Computed values

At the r2SCAN+U level, gaspéite (NiCO3) shows an E_form of -1.5 eV atom⁻¹. Measurements on it find a formation enthalpy of -664 kJ/mol (298 K).
At the r2SCAN+rVV10 level, K2Ge3Cl8 in C2/m shows an average QTAIM charge of K of 0.87 e, an average QTAIM charge of Ge of 1.19 e and an average QTAIM charge of Cl of -0.66 e.
According to DFT-r2SCAN, MnS2 in Pnnm has a λ at the reflectance dip of 700 nm and a reflectance at the dip of 37 %.
According to DFT-r2SCAN, ScAg2Al in P63/mmc has a real part ε1 of the complex permittivity for 633 nm light of 2.2 and an imaginary part of the relative permittivity at 633 nm of 19.
At the DFT-r2SCAN level, SrCa2B18 in P4/mmm shows a B0 of 155 GPa.
According to DFT-r2SCAN, BaYNb6Cl18 in R3 has an E_form of -1.8 eV atom⁻¹.
At the DFT-r2SCAN level, Th7Pb in Fm-3m shows an average Bader volume of Th of 30.9 Å3 and an average Bader volume of Pb of 33.6 Å3.
At the r2SCAN+rVV10 level, Cs3Sr2PbBr9 in P-3m1 shows an energy above hull (E_hull) of 48 meV atom⁻¹, a cohesive energy (E_coh) of 3.49 eV atom⁻¹, a ρ of 4.03 g/cm3 and a formation enthalpy with spin-orbit coupling of -1.962 eV atom⁻¹.
At the r2SCAN+U level, RbSrUO4 in I4mm shows a V/N of 18 Å3/atom.
At the r2SCAN shifted to the HSE06 gap level, ordered Mg0.5Cd0.5S in P3m1 shows a RI at 589 nm (polarization ⊥ c) of 2.20 and a real part of the refractive index for E ∥ c at 589 nm of 2.22.
According to DFT-r2SCAN, LaMg4In2 in P42/mnm has a V/N of 25 Å3/atom.
At the DFT-r2SCAN level, Na3Ho2BiO6 in C2/m shows a m*_DOS (electrons) of 5.2 m_0, an effective density of states in the conduction band at 300 K of 3e+20 cm⁻³, an energy separation between the two lowest conduction bands of 1.10 eV, a mh* of 3.5 m_0, a density of states effective mass of holes of 9.2 m_0 and a NV (300 K) of 7e+20 cm⁻³.
According to r2SCAN + spin-orbit coupling, C15H14O5 in P21 has a spin-orbit-induced spin splitting in the valence band of 0.00 meV and a spin splitting of the conduction band of 0.00 meV.
At the DFT-r2SCAN level, Li4ZrF8 in Pnma shows a bulk-to-shear modulus ratio of 1.70, a longitudinal elastic wave velocity (vl) of 5.91 km/s, a transverse sound velocity of 3.39 km/s, an average sound velocity of 3.76 km/s, a Debye temp. of 523 K and a lower limit of lattice thermal conductivity of 1.5 W m-1 K-1.
At the DFT-HSE06 level, Cs3NaTh2S6 in C2/m shows a calculated band gap of 3.7 eV.
At the DFT-r2SCAN level, Y4MgAl3 in P4/mmm shows a L* of 82, an a* of 2, a yellowness (b*) of 3 and a CIE 1976 a,b chroma of 3.
According to r2SCAN+U, La2NiMnO6 in Fm-3m has a NV (300 K) of 2.3e+20 cm⁻³, an energy separation to the next valence band of the same spin of 0.00 eV and a magnitude of the VBM offset between spin channels of 0.75 eV.
According to r2SCAN+rVV10, Ba6N3Br2Cl in C2/m has a m*_DOS (electrons) of 1.3 m_0, an effective density of states in the conduction band at 300 K of 3.6e+19 cm⁻³, an energy separation between the two lowest conduction bands of 0.40 eV, a mh* of 2.1 m_0, a density of states effective mass of holes of 5.0 m_0 and a NV (300 K) of 2.8e+20 cm⁻³.
At the r2SCAN+U level, Sr2MnCrO6 in P4/mmm shows a L* of 56, an a* of -1, a yellowness (b*) of -5 and a CIE 1976 a,b chroma of 5.
According to DFT-r2SCAN, SrRuSi in P4/nmm has a Sr-site Vzz of -3.17 ×10²¹ V/m², an EFG asymmetry parameter η at the Sr site of 0.00, a size of the Sr NMR quadrupolar coupling CQ of 23.4 MHz, a highest NQR transition frequency for Sr of 3.89 MHz, a Ru-site Vzz of 9.82 ×10²¹ V/m² and an EFG asymmetry parameter η at the Ru site of 0.00.
According to DFT-r2SCAN, TbCo12B6 in R-3m has an average QTAIM charge of Tb of 1.75 e, an average QTAIM charge of Co of 0.04 e and an average QTAIM charge of B of -0.38 e.
At the DFT-r2SCAN level, SrLaAgSi3 in Fmmm shows an average Bader volume of Sr of 19.1 Å3, an average Bader volume of La of 23.5 Å3, an average Bader volume of Ag of 25.1 Å3 and an average Bader volume of Si of 23.7 Å3.
According to DFT-r2SCAN, NbCrFe in Amm2 has a PDOS(EF) of niobium 4d orbitals per eV per atom of Nb of 0.67, a PDOS(EF) of chromium 3d orbitals per eV per atom of Cr of 0.85 and a PDOS(EF) of iron 3d orbitals per eV per atom of Fe of 0.61.
According to DFT-r2SCAN, HfCo6P4 in P-6m2 (remark: metallic, and in good metals electrons carry most of the heat) has a bulk-to-shear modulus ratio of 2.12, a longitudinal elastic wave velocity (vl) of 6.50 km/s, a transverse sound velocity of 3.50 km/s, an average sound velocity of 3.90 km/s, a Debye temp. of 517 K and a lower limit of lattice thermal conductivity of 1.5 W m-1 K-1.